Compound & Symmetry & System & Theory & Unit cell dimension a [Å] & c [Å] & Theoretical density [g/cc] & ⟨d$_{NN}$⟩ [Å] & Shortest Se–neighbor distance in the first coordination shell [Å] & Longest center-to-vertex distance in the Se coordination polyhedron [Å] \\
\hline
ordered ZrS$_{0.2}$Se$_{1.8}$ & P3m1 & external pressure of 3 GPa & HSE06+D3 & 3.705 & 29.52 & 5.673 & 2.645 & 2.659 & 2.673 \\